First-principles data

(3-aminopropyl)triethoxysilane adsorbed on Ru(0001), with a full layer of H in fcc hollows, 0.63 intact molecules per nm² by rev-vdW-DF2 (remark: at best metastable, as a reacted form is lower in r2SCAN+rVV10) -> shortest bond from adsorbate N to surface Ru 2.37 Å
Σ5 (110)/(7-10)[001] asymmetric tilt grain boundary in diamond-cubic Si by r2SCAN -> shortest Si-Si distance 2.31 Å
m-phase HfO2 (P21/c) containing gadolinium at 3.12% and niobium at 3.12% of all cations, zero external stress, random alloy modelled by one Hf30GdNbO64 SQS by r2SCAN+rVV10 -> mean static permittivity (at fixed strain) 17.8, lowest principal static permittivity (at fixed strain) 14.5, middle principal static permittivity (at fixed strain) 18.7, highest principal static permittivity (at fixed strain) 20.4
a-HfO2 (6.7 OH/nm²), C atom (bonded to 2 H, O and C) of intact adsorbed EtOH, adsorbate coverage of 0.84 per nm² by r2SCAN+rVV10 (remark: one small patch, and a learned potential made the glass) -> shortest bond length C-H 1.09 Å, longest bond length C-H 1.10 Å, bond length C-O 1.45 Å, bond length C-C 1.51 Å, height above the adsorbate-free surface's top heavy atom -1.1 Å